Calculated properties

## Ti3ZnC2 MAX phase, Mg substitutional on Ti (Mg_Ti) (3-fold site), 1 out of 24
r2SCAN+SOC results
N(E) within ~0.4 eV of EF: 0.433 states/eV per atom

## La1 Pt1 in Cmcm, neutral missing La atom (v_La), 24-atom simulation cell
DFT-r2SCAN results
N(E) within ~0.4 eV of EF: 0.645 states/eV per atom

## Ga1 Na1 Te2 in I-42d, Si substitutional on Ga (Si_Ga), 1 out of 8
DFT-PBEsol results
ΔE_sub: 1.69 eV

## (110)-oriented β-platinum dioxide surface, 12.7 Å thick
SevenNet-l3i5 (machine-learned potential) results
E_surf: 1.02 J/m2

## Mo1 Ni2 W5 in P-4m2
EAM (force field) results
C44: 80.63 GPa
Γ-point frequency of the computational cell's topmost phonon branch: 346.0 cm-1
isotropic Poisson ratio (VRH): 0.311
polycrystalline longitudinal sound velocity: 5.172 km s⁻¹
speed of sound (shear waves, polycrystal): 2.706 km s⁻¹
θD from the mean sound velocity: 361.6 K

## Au1 In8 Y2 in Cmmm, neutral Y antisite on the In site (Y_In) (site 3 of 3), 33-atom simulation cell
DFT-PBEsol results
average outward displacement of the defect's nearest neighbors: 0.026 Å
maximum host-atom displacement Δr_max: 0.161 Å

## In1 O2 Ti1 in C2/m
PBEsol+DMFT results
maximum long-time d-shell magnetic moment in the paramagnetic phase: 0.645 μ_B
instantaneous d-shell moment (maximum over sites): 1.567 μ_B
ratio of the quasiparticle effective mass to the band mass: 1.764

## (10-10)-oriented Mg3 Pd2 Ru1 Sn3 surface in P-62m, 19.7 Å thick
r2SCAN+SOC results
remark: doubtful: it includes the strain energy of another functional's geometry
E_surf: 1.10 J/m2

## Au1 Si1 Y1 in Pnma
DFT-r2SCAN results
N(E) within ~0.4 eV of EF: 0.338 states/eV per atom

## TaNbMo5P7 in P3m1
r2SCAN+SOC results
N(E) within ~0.4 eV of EF: 0.414 states/eV per atom

## marcasite-type ruthenium dinitride, Zn substitutional on Ru (Zn_Ru), 1 out of 8
AM05 results
remark: doubtful: it includes the strain energy of another functional's geometry
ΔE_sub: 0.48 eV

## Br2 Cl4 Cs2 Te1 in I4/mmm, neutral missing Cl atom (v_Cl), 36-atom simulation cell
MS-B86bl results
cell spin magnetic moment: 0.999 μ_B
maximum site-projected spin moment: 0.365 μ_B

## K1 O2 Rb1 S1 Sn2 in C2/m
SCAN results
electron effective mass: 0.16 mₑ

## Zr6PdIn in Pm-3
DFT-r2SCAN results
N(E) within ~0.4 eV of EF: 1.015 states/eV per atom

## S7 Ta1 Te1 W3 in P1, neutral missing S atom (v_S) (site 4 of 7), supercell size: 24 atoms, reference: pure elements
HSE06+D3(BJ) results
remark: doubtful: it includes the strain energy of another functional's geometry
formation enthalpy: 3.85 eV

## Cu3 Nb2 O8 in P-1, Cr substitutional on Cu (Cr_Cu) (site 1 of 2), 1 out of 6
DFT-PBEsol results
remark: not the ground state; doubtful: the moment doesn't fit the electron count, so bands are partly filled on this k-mesh
N(E) within ~0.4 eV of EF: 0.379 states/eV per atom
spin polarization P close to the Fermi level: 14.06 %
cell spin magnetic moment: 3.243 μ_B
maximum site-projected spin moment: 2.133 μ_B

## Pb2SSe in Pmmm, neutral Se-on-Pb antisite (next to 6 Se), 24-atom cell
DFT-HSE06 results
remark: doubtful
cell spin magnetic moment: 0.500 μ_B
maximum site-projected spin moment: 0.185 μ_B

## Bi3SbSTe5 in Cm, neutral Bi vacancy (site 2 of 3), 30-atom cell, from the pure elements
r2SCAN+D3(BJ) results
formation enthalpy: 2.57 eV

## titanite-type CaGe2O5 in C2/c, As substitutional on Ge (As_Ge) (6-fold site), 1 out of 8
r2SCAN+D3(BJ)-ATM results
calculated widest DOS gap near the Fermi level EF: 2.460 eV
calculated HOMO-LUMO energy gap ΔEHL: 0.000 eV

## (001)-oriented Ru1 Ta6 W5 surface in Immm, 13.6 Å thick
DFT-PBEsol results
E_surf: 3.30 J/m2

## K1 Mn1 Sb1 in P4/nmm
DFT-r2SCAN results
remark: not the ground state; doubtful: it includes the strain energy of another functional's geometry
ΔEf: -0.42 eV atom⁻¹

## Ag1 Sb3 Sn2 in Cc, neutral missing Sb atom (v_Sb) (site 3 of 3), 36-atom simulation cell
optB88-vdW results
N(E) within ~0.4 eV of EF: 0.250 states/eV per atom

## Sb1 Se1 Zr1 in C2/m, Ge substitutional on Sb (Ge_Sb), 1 out of 10
DFT-PBEsol results
ΔE_sub: 0.12 eV

## hexagonal magnesium boron nitride, Ta substitutional on Mg (Ta_Mg) (3-fold site), 1 out of 24
DFT-r2SCAN results
remark: doubtful: the moment doesn't fit the electron count, so bands are partly filled on this k-mesh
cell spin magnetic moment: 2 μ_B
maximum site-projected spin moment: 0.703 μ_B